DFT results

formula & space group & case & method & remark & E_f [eV atom⁻¹] & experiment \\
\hline
YAl₃O₆ (yttrium aluminum oxide) & R3 & - & MACE-MPA-0 (machine-learned potential) & - & -3.22 & - \\
NiSi (nickel silicide) & Fm-3m & - & DFT-PBE & - & 0.02 & NiSi (Pnma): formation enthalpy = -20.5 kcal/mol (298 K) \\
CaCdAsCl & P-6m2 & - & SCAN & - & -1.25 & - \\
CsOs₂O₆ (cesium osmium oxide) & Fd-3m & - & DFT-PBE & doubtful: it includes the strain energy of another functional's geometry & -1.29 & - \\
SnReSe₄ (tin rhenium selenide) & P2/m & - & DFT-r2SCAN & doubtful: it includes the strain energy of another functional's geometry & -0.23 & - \\
ordered CuS₀.₅Se₀.₅ & P3m1 & - & DFT-PBEsol & - & -0.15 & - \\
NaBiTeSe & P3m1 & P3m1-ordered, unlike-pair fraction 17% & MACE-MPA-0 (machine-learned potential) & - & -0.48 & - \\
Au3Ag3Sb2 & Pmm2 & - & PET-MAD-S 1.6 (machine-learned potential) & doubtful: it relaxed to a cell whose proportions differ from the given one's by over 8% & 0.15 & - \\
ZnGeN2 & P-6m2 & - & PBE+D3(BJ) & - & 0.69 & - \\
MnFeCo₃Pt₃ intermetallic & R-3m & - & DFT-r2SCAN & doubtful: it includes the strain energy of another functional's geometry & -0.19 & - \\
SnGe2HfO8 & Cmm2 & - & DFT-PBEsol & - & -2.19 & - \\
ordered SnS₁.₅Se₀.₅ & P3m1 & - & PET-MAD-S 1.6 (machine-learned potential) & doubtful: it includes the strain energy of another functional's geometry & -0.48 & - \\
GaBNP & P-6m2 & - & rev-vdW-DF2 & - & 1.50 & - \\
ScN (scandium nitride) & P-6m2 & - & DFT-PBE & - & -1.40 & ScN (Fm-3m): formation enthalpy = -284.5 kJ/mol (single crystal, 298 K) \\
CoNiSi₂ (cobalt nickel silicide) & Pmn2₁ & - & DFT-PBE & - & -0.53 & - \\
CdPtBr6 & R-3m & - & PBE+D3(BJ) & - & -0.64 & - \\
SbVSe₄ & P-6m2 & - & DFT (LDA) & doubtful: it includes the strain energy of another functional's geometry & -0.26 & - \\
LiFe6SnGe3 & R3m & - & MS2 & doubtful: it includes the strain energy of another functional's geometry & -0.12 & - \\
GaIn₅P₃As₃ & P3m1 & - & DFT-r2SCAN & - & -0.37 & - \\
ordered Sn₀.₂₅Ge₀.₂₅Si₀.₅O₂ & Pm & - & r2SCAN+D3(BJ)-ATM & - & -2.30 & - \\
CuAu-ordered GaAlN2 & P-4m2 & - & DFT-r2SCAN & - & -1.17 & - \\
Gd₃CuSnS₇ (gadolinium copper tin sulfide) & P6₃ & - & PBE+U & - & -1.70 & - \\
NbMoS₂Se₂ & P3m1 & - & PET-OMAD-S (machine-learned potential) & doubtful: it includes the strain energy of another functional's geometry & -0.91 & - \\
La2MnFeO6 & P21/c & - & PBE+U & - & -2.93 & - \\
Cr2RhP2O10 & P21/c & - & PBE+U & - & -2.27 & - \\
ordered Ge₁.₅Si₁.₅C & R3m & - & PET-OMat-S (machine-learned potential) & - & 0.44 & - \\
hexagonal CdTe & - & starting from the wurtzite structure & PET-OMat-S (machine-learned potential) & - & -0.46 & CdTe (F-43m): formation enthalpy = -92.5 kJ/mol (single crystal, 298 K) \\
HfMo & Cmmm & - & DFT-PBE & - & 0.10 & - \\
NaSbTe₂ & P4/mmm & - & DFT-PBEsol & - & -0.34 & - \\
Ba₂PbZr₃O₉ (barium lead zirconium oxide) & P4/mmm & - & SevenNet-0 (machine-learned potential) & - & -2.98 & - \\
MgIn₂SiO₆ & I4/m & - & DFT-PBEsol & doubtful: it includes the strain energy of another functional's geometry & -2.07 & - \\
Pb2SbVO6 & Amm2 & - & AM05 & doubtful: it includes the strain energy of another functional's geometry & -1.56 & - \\